Calculated properties

| Formula | Symmetry | Method | Bulk modulus B [GPa] |
|---|---|---|---|
| Cu₂BeSiS₄ | I4̄ | r2SCAN+rVV10 | 97 |
| Mn-Ni compound Mn₂₈Ni | I4̄3m | DFT (r2SCAN) | 73 |
| CaTe₂O₅ | P2₁/c | r2SCAN+rVV10 | 36 |
| rubidium molybdenum selenide RbMo₆Se₇ | R3̄ | DFT (r2SCAN) | 34 |
| niobium tetrafluoride (NbF₄) | I4/mmm | DFT (r2SCAN) | 50 |
| La₄SeS₂ | R3̄m | DFT (r2SCAN) | 57 |
| scandium zirconium telluride ScZr₂Te₄ | C2/m | r2SCAN+rVV10 | 60 |
| calcium titanium oxide CaTi₃O₇ | Pnma | DFT (r2SCAN) | 47 |
| BaZrTe3 | Pnma | DFT (r2SCAN) | 35 |
| LaCo4B | P6/mmm | DFT-PBEsol | 173 |
| Hg₅TeSe₄ | P3m1 | DFT-PBEsol | 48 |
| zirconium tantalum carbide ZrTa₃C₄ | I4/mmm | DFT (LDA) | 331 |
| indium molybdenum selenide InMo₃Se₃ | P6₃/m | r2SCAN+rVV10 | 45 |
| UIrAl | P-62m | DFT (r2SCAN) | 143 |
| indium vanadium rhenium oxide In₇V₈ReO₃₂ | C2/m | DFT (r2SCAN) | 90 |
| PdGeSb | P2₁/c | DFT (r2SCAN) | 101 |
| L12 Ni₃Ge | Pm3̄m | DFT (r2SCAN) | 217 |
| ThPb3 | Pm-3m | DFT (r2SCAN) | 64 |
| Y₆As₅Te | C2/m | r2SCAN+rVV10 | 81 |
| Ca₄SeS₃ | Pm3̄m | DFT (r2SCAN) | 59 |
| Hf3NbO | Pm-3m | DFT (r2SCAN) | 162 |
| Sc-Ru-Tl compound Sc₂RuTl | P4/mmm | DFT (r2SCAN) | 96 |
| zinc-blende GeSi | - | DFT (r2SCAN) | 84 |
| CaZn | Cmcm | DFT (r2SCAN) | 35 |
| manganese indium tin selenide MnIn₃₁Sn₁₆Se₁₆ | P2 | r2SCAN+rVV10 | 42 |
| samarium cobalt carbide SmCoC₂ | Cc | r2SCAN+rVV10 | 182 |
| ZnGeTeO₆ | P312 | r2SCAN+rVV10 | 160 |
| strontium lanthanum scandium oxide SrLa₂Sc₂O₇ | I4/mmm | DFT (r2SCAN) | 148 |
| titanium tantalum selenide TiTaSe | P4/nmm | r2SCAN+rVV10 | 76 |
| sodium gadolinium copper oxide NaGdCu₆O₈ | Pm3̄ | r2SCAN+U | 161 |
| cerium cobalt antimonide CeCoSb₂ | P4/nmm | r2SCAN+rVV10 | 64 |
| Er2Pd2Pt4B | P4/mmm | DFT (r2SCAN) | 176 |